Simulation summary

monoclinic Cd₄ZnS₄Se [Cm], neutral V_{S} defect (site 3 of 4), relative to the pure elements, supercell of 30 atoms | LDA (remark: doubtful: it includes the strain energy of another functional's geometry) | formation energy: 3.38 eV
rhombohedral HfTaVC₂ [R3m], neutral Ta_{Hf} defect, relative to the pure elements, supercell of 35 atoms | rMS-RPBEl (remark: doubtful: it includes the strain energy of another functional's geometry) | formation energy: 0.03 eV
cubic CuInAl₄O₈ [F4̄3m], neutral Cu_{Al} defect, relative to the pure elements, supercell of 56 atoms | PET-OMat-S (machine-learned potential) | formation energy: 5.15 eV
cubic HfRuRhIn [F4̄3m], neutral Rh_{Hf} defect, relative to the pure elements, supercell of 32 atoms | HSE06 (remark: doubtful: it includes the strain energy of another functional's geometry) | formation energy: 3.52 eV
Zr7C2N5 [C2/m], neutral Zr vacancy (site 4 of 4), 42-atom cell, from the pure elements | OFR2 (remark: doubtful: it includes the strain energy of another functional's geometry) | formation energy: 7.71 eV
RhMn₃Te₈, neutral Rh_{Mn} defect in a sheet, relative to the pure elements, supercell of 36 atoms | r2SCAN (remark: doubtful: it includes the strain energy of another functional's geometry) | formation energy: 0.21 eV
tetragonal Co₆AlGe [P4/mmm], neutral Al_{Co} defect (site 3 of 3), relative to the pure elements, supercell of 32 atoms | PET-OMat-S (machine-learned potential) | formation energy: 0.32 eV
tetragonal NbCr₂Pd₉ [P4/mmm], neutral V_{Pd} defect (site 3 of 4), relative to the pure elements, supercell of 48 atoms | r2SCAN+rVV10 (remark: doubtful: it includes the strain energy of another functional's geometry) | formation energy: 2.03 eV
Sn2BiSbSe5 [Cm], neutral Sn-on-Sb antisite, 36-atom cell, from the pure elements | optB88-vdW (remark: doubtful: it includes the strain energy of another functional's geometry) | formation energy: -0.43 eV
orthorhombic HfTi₇N₄ [Imm2], neutral V_{N} defect (site 3 of 3), relative to the pure elements, supercell of 36 atoms | r2SCAN+SOC (remark: doubtful: it includes the strain energy of another functional's geometry) | formation energy: 4.47 eV
Pd7Cu4In [P-1], neutral Pd vacancy (site 3 of 4), 24-atom cell, from the pure elements | MACE-MPA-0 (machine-learned potential) | formation energy: 1.19 eV
tetragonal Ag₆TaNbS₈ [P4̄m2], neutral V_{Ag} defect (site 2 of 3), relative to the pure elements, supercell of 32 atoms | r2SCAN+D3(BJ)-ATM (remark: doubtful: it includes the strain energy of another functional's geometry) | formation energy: 1.11 eV
tetragonal Ti₁₂PtIn₃ [P4/mmm], neutral Pt_{In} defect (site 2 of 2), relative to the pure elements, supercell of 32 atoms | r2SCAN+rVV10 | formation energy: -1.30 eV
cubic NbFeIrAl [F4̄3m], neutral Ir_{Nb} defect, relative to the pure elements, supercell of 32 atoms | LDA | formation energy: 1.24 eV
tetragonal Ti₃Fe₂Al [P4/mmm], neutral Fe_{Ti} defect (13-fold site), relative to the pure elements, supercell of 24 atoms | r2SCAN (remark: doubtful: the cells may be in different spin or electronic states, so their differences needn't come from the stated change) | formation energy: -0.04 eV
NbWMo2Si8 [I4/mmm], neutral Mo vacancy, 24-atom cell, from the pure elements | WC (remark: doubtful: it includes the strain energy of another functional's geometry) | formation energy: 4.23 eV
WMo2CrN4 [P-6m2], neutral W vacancy, 32-atom cell, from the pure elements | r2SCAN+SOC | formation energy: 1.01 eV
tetragonal MnFeNi₆ [P4/mmm], neutral V_{Ni} defect (next to 2 Fe, 2 Mn and 8 Ni), relative to the pure elements, supercell of 32 atoms | PET-OMat-S (machine-learned potential) | formation energy: 1.81 eV
monoclinic Ga₈Te₃Se₃S₂ [Cm], neutral V_{Ga} defect (site 8 of 8), relative to the pure elements, supercell of 32 atoms | LDA (remark: doubtful: it includes the strain energy of another functional's geometry) | formation energy: 2.39 eV
monoclinic Ba₄PtPdBr₂ [P2/m], neutral Pd_{Br} defect (site 2 of 2), relative to the pure elements, supercell of 32 atoms | vdW-DF-cx (remark: doubtful: it includes the strain energy of another functional's geometry) | formation energy: 3.64 eV
monoclinic In₆PAs₂Sb₃ [Cm], neutral Asᵢ defect, relative to the pure elements, supercell of 24 atoms | HSE06 (remark: doubtful: it includes the strain energy of another functional's geometry) | formation energy: 2.20 eV
hexagonal ScZrSnC [P6̄m2], neutral Zr_{Sc} defect, relative to the pure elements, supercell of 32 atoms | HSE06 (remark: doubtful: it includes the strain energy of another functional's geometry) | formation energy: -0.39 eV
orthorhombic TiWB₂ [Amm2], neutral V_{B} defect (site 1 of 2), relative to the pure elements, supercell of 28 atoms | optB88-vdW (remark: doubtful: it includes the strain energy of another functional's geometry) | formation energy: 2.73 eV
monoclinic InAl₅As₆ [C2], neutral As_{In} defect, relative to the pure elements, supercell of 48 atoms | r2SCAN | formation energy: 2.11 eV